Calculated properties

We ran PBE+D3(BJ) on monoclinic Al7 S4 Se2 Sn1 Te2 [Cm, No. 8] (middle dopant pair) and found that its shortest distance between the two Sn atoms is 3.689 Å.